First-principles data

r²SCAN+rVV10 gives the (0001) KTi6Bi4Sb4 surface (space group P6/mmm, hexagonal) a surface energy of 0.24 J/m2.
r²SCAN gives the (001) K3Nb3O6(BO3)2 surface (space group Pmc2_1, orthorhombic) (remark: may be polar) a surface energy of 1.42 J/m2.
r²SCAN gives the (001) ThCr2Si2-type BaRu2As2 surface a surface energy of 0.68 J/m2.
r²SCAN predicts that the (110) surface of TaNb (space group Cmmm) has a surface energy of 2.56 J/m2.